DFT results

GGA-PBEsol gives KRbCu$_2$ZrTe$_4$ [No. 3] a theoretical E$_g$^dir of 1.266 eV.
LDA (VWN) gives Ca$_4$TeSIBr [No. 10] (remark: doubtful: it includes the strain energy of another functional's geometry) a formation energy referenced to the P2/m phases of Ca$_4$TeSI$_2$ and Ca$_4$TeSBr$_2$ of 24.32 meV atom⁻¹.
MS-PBEl predicts that LuRu$_2$P$_2$ [No. 139] has a volume per atom of 15 Å^3/atom.
HSE gives LaGaSe$_2$ [No. 166] a theoretical E$_g$^dir of 2.284 eV.
HSE06+D3 gives RhBr$_3$ [No. 12] (at 1 gigapascals) a frequency of the lowest Γ-point optical mode (negative values denote imaginary frequencies) of 78.50 cm⁻¹.
LDA gives In$_3$AlP$_3$As [No. 38] a formation energy from the elements of -0.3 eV/atom.
r²SCAN predicts that Mg2Cd4TeSSe4 [C2/m, monoclinic] (-1.5% equibiaxial strain in (001)) has a lattice parameter a of 6.838 angstrom, a b-axis lattice constant of 11.84 angstrom, a c lattice constant of 6.978 angstrom, a ρ$_{calc}$ of 6.054 g/cm^3, an avg. NN distance r$_{NN}$ of 2.736 angstrom and a shortest Se nearest-neighbour distance of 2.734 angstrom.
GGA-PBEsol gives AlSb (biaxial ε$_∥$ = +1.5%, (110) plane) (remark: doubtful) a mean electronic dielectric constant ε$_∞$ of 12.29 and a direction-averaged n(0) of 3.506. Experimentally, unstrained AlSb (F-43m) has a refractive index of 3.4 (approximate). Experimentally, unstrained AlSb (cubic, F-43m) has an electronic permittivity of 10.24.
r2SCAN+D3(BJ)-ATM predicts that Ca$_2$MgGa$_3$ [No. 166] (using the Ca$_2$MgAl$_3$ cell parameters) has a DOS near E$_F$ (about ±0.2 eV) of 0.447 states/eV per atom.
r²SCAN gives Ta3Nb2 [R-3m] (on the lattice of Ta3Mo2) a DOS near E$_F$ (about ±0.2 eV) of 1.201 states/eV per atom.
r2SCAN+rVV10 gives ZrTiSe$_3$Te [No. 156] a volume per atom of 25 Å^3/atom.
WC gives Ba$_3$Mg$_2$CdO$_6$ [No. 5] a formation energy referenced to the P3121 phases of BaMgO$_2$ and BaCdO$_2$ of 0.514 meV atom⁻¹.
GGA-PBEsol predicts that MgLaCuGa [F-43m] has a DOS near E$_F$ (about ±0.2 eV) of 0.454 states/eV per atom, a mean carrier speed at the Fermi energy of 6.116 10⁵ m/s, a Voigt–Reuss–Hill shear modulus of 28.09 GPa, a Young's modulus E in the Hill approximation of 73.64 GPa, an elastic modulus C$_{11}$ of 98.54 GPa and an elastic modulus C$_{12}$ of 48.04 GPa.
PET-MAD-S 1.6 (machine-learned potential) gives Mg$_3$CdTe$_4$ [No. 215] a mean phonon thermal conductivity κ$_{ph}$ at a temperature of 300 K of 7.208 W/mK and an isotopically pure lattice thermal conductivity κ$_{pure}$ at 300 K, averaged over x, y and z of 7.407 W/mK.
HSE predicts that Er$_2$SbO$_2$ [No. 139] (using the La$_2$SbO$_2$ cell parameters) has a theoretical band gap E$_g$ of 0.0 eV.
r2SCAN+SOC predicts that Cd$_2$SnSiAs$_4$ [No. 121] (ε_[100] = +1.2%, uniaxial) has a DOS near E$_F$ (about ±0.2 eV) of 0.048 states/eV per atom.